Computed values

formula, space group, system, method, remark, isotropic ⁹¹Zr hyperfine coupling a [MHz]
monoclinic ZrO2, P21/c, "Hf on Zr's site next to Mg on Zr's site, charge -1, spin 1/2, about C1 symmetry, nucleus: Zr with 7 O at 2.05 to 2.26 Å, 4.73 Å from the atom with the most spin", hybrid DFT (HSE06), this charge is never the stable one; the isotropic part is numerically unsure by about 3 MHz; the isotropic part lacks core polarization, -1.19
wurtzite AlN, P63mc, "C on N's site next to Zr on Al's site, charge +1, spin 1/2, about C3v symmetry, nucleus: Zr with 3 N at 2.04 Å and 1 C at 2.10 Å, part of the defect, 2.1 Å from the atom with the most spin", DD-PBE0 on HSE06 geometries, the isotropic part is numerically unsure by about 3 MHz; the isotropic part lacks core polarization, -318
ZrSiO4, I41/amd, "La on Zr's site next to a vacancy of O, charge 0, spin 1/2, about Cs symmetry, nucleus: Zr with 7 O at 2.06 to 2.26 Å, 3.17 Å from the atom with the most spin", PBEsol on HSE06 geometries, this charge is never the stable one; the isotropic part is numerically unsure by about 3 MHz; the isotropic part lacks core polarization, 3.14
Hf1 O4 Zr1, Pc, "Y-on-Zr substitution paired with a F-on-O substitution, polar orthorhombic phase, Hf and Zr in alternate (001) planes, charge +1, spin 1/2, on the O site with 1 Hf and 2 Zr at a mean 2.11 Å, about C1 symmetry, nucleus: Zr with 7 O at 1.99 to 2.27 Å, 3.11 Å from the atom with the most spin", hybrid DFT (HSE06), "a lower, rearranged state exists; the isotropic part is numerically unsure by about 3 MHz; the isotropic part lacks core polarization", 2.70
α-Al₂O₃, R3̄c, "Zr-on-Al substitution paired with a Ca-on-Al substitution, charge -1, spin 1/2, about C3 symmetry, nucleus: Zr with 6 O at 2.07 to 2.14 Å, part of the defect and with the most spin", PBEsol on HSE06 geometries, "hardly checked against measurements for such a metal; much of the isotropic part may be the PAW potential's error; the isotropic part is numerically unsure by about 3 MHz; the orbital term is left out, and may be large; the isotropic part lacks core polarization", 37.2
monoclinic HfO₂, -, "Zr-on-Hf substitution paired with a C-on-O substitution, charge +1, spin 1/2, on the O site with 3 Hf at a mean 2.08 Å, about C1 symmetry, nucleus: Zr with 6 O at 2.08 to 2.22 Å and 1 C at 2.14 Å, part of the defect, 2.14 Å from the atom with the most spin", PBEsol on HSE06 geometries, the isotropic part is numerically unsure by about 3 MHz; the isotropic part lacks core polarization, -5.05
A-La₂O₃, -, "H in an interstitial position paired with a Zr-on-La substitution, charge +1, spin 1/2, about C1 symmetry, nucleus: Zr with 5 O at 2.05 to 2.22 Å and 1 H at 2.42 Å, part of the defect, 2.42 Å from the atom with the most spin", PBEsol on HSE06 geometries, "hardly checked against measurements for such a metal; this charge is never the stable one; much of the isotropic part may be the PAW potential's error; the isotropic part is numerically unsure by about 3 MHz; the orbital term is left out, and may be large; the isotropic part lacks core polarization", -187
Ga1 P1, -, "Zr-on-Ga substitution, charge -1, spin 1, about Td symmetry, nucleus: Zr with 4 P at 2.51 to 2.52 Å, part of the defect and with the most spin", r²SCAN on HSE06 geometries, "hardly checked against measurements for such a metal; much of the isotropic part may be the PAW potential's error; the isotropic part is numerically unsure by about 3 MHz; the orbital term is left out, and may be large; the isotropic part lacks core polarization; in a test radical the isotropic part was over 25% off the all-electron value", 12.0